Calculated properties

[r²SCAN+rVV10] hydrogenated silicon-rich silicon nitride (SRN, a-SiN:H, H atomic fraction 13%) represented by Si52N56H16, reaction Si-N + H2O → Si-OH + H-N of one molecule with one Si-N bond, at one 1.78 Å bond selected for its low-energy transition state, attacked Si coordinated to 3 N and 1 Si, leaving N to 3 Si at 103° and 113° to that bond (remark: this method missed its lab check on reaction energies; the glass is a bond-switching model): ΔGr (T = 25 °C, pi = 1 bar for every gas) = -0.39 eV, ΔGr (T = 400 °C, pi = 1 bar for every gas) = 0.23 eV, ΔGr (T = 900 °C, pi = 1 bar for every gas) = 1.01 eV